Computed values

At the DFT-LDA level, neutral nitrogen on the carbon site in Ti2CN [P4/mmm, No. 123] (supercell size: 32 atoms) shows a N(E) within ~0.4 eV of E_F of 0.326 states/eV per atom.
At the RPBE level, RuCoGaAl [P4mm] shows a calculated VBM–CBM gap of 0.00 eV.
According to DFT (PBEsol), a neutral native rubidium interstitial in Cs2Rb2Cl3Br [Pmm2, No. 25] (+0.8% biaxial strain in the (100) plane ({110} in the parent tetragonal cell), 32-atom supercell, referenced to the pure elements) (remark: doubtful: it includes the strain energy of another functional's geometry) has an E_f of 1.89 eV.
According to DFT (PBE), the La2Cu2Cd (100) surface [Cmmm, No. 65] (4.3 Å thick film) has a N(E) within ~0.2 eV of E_F of 1.365 states/eV per atom.
At the PET-OMat-S (machine-learned potential) level, the (100) surface of PdNiGe2 [Pmn21] (7.0 Å film) shows a surface energy σ of 1.10 J/m^2.
At the DFT (PBEsol) level, the hexagonal PtSn (11-20) surface (4.1 Å thick film) shows a WF of 4.70 eV.
At the DFT (PBE) level, a (11-20) film of GaSb (about 8 Å thick, with As for the outermost Sb) shows an electron affinity χ of 3.80 eV.
According to optB88-vdW, Br substituting for Se (site 3 of 3) in Sn4S5Se3 [P3m1] (16.7% Br) (remark: doubtful) has a total magnetization of the cell of 0.219 μB and a highest spin moment of any atom of 0.062 μB.
At the PET-MAD-S 1.6+D3(BJ) (machine-learned potential) level, CaMgRb2F6 [Fm-3m, No. 225] shows an E_f of -3.71 eV per atom.
At the DFT (PBE) level, the (010) surface of CoAuSe4 [P21/c] (9.0 Å film) shows a WF of 5.07 eV.
According to MACE-MPA-0 (machine-learned potential), ScVGe2Si2 [Amm2] has a bulk modulus B of 101 GPa.
According to DFT (PBEsol), the YAlN2 (11-20) surface [R3m, No. 160] (6.8 Å thick film) has an ionisation energy of 3.58 eV.